Computed values

[r2SCAN on r2SCAN+rVV10 geometries] (2×1)-reconstructed Si(100) surface with each dimer atom capped by one Cl, surface Si atom (bonded to Cl and 2 Si, and to O of the adsorbate; 1.9 Å below the adsorbate-free surface's top heavy atom) beside reacted MeCHO (inserted into a surface Si-Si bond), at a coverage of 0.85/nm² (remark: other products may be lower): Bader charge on Si in the ground state = 1.49 e, Bader charge of Si with the core hole (hole charge included) = 0.64 e
[DFT (r2SCAN)] alpha-quartz silicon dioxide (P3221), As–vacancy complex (As(Si)–V(Si)), charge -3, atom: Si with 5 O at 1.63 to 1.83 Å, 1.8 Å from the defect: ground-state Bader charge of Si = 3.25 e, defect-induced change in the Bader charge on silicon = 0.02 e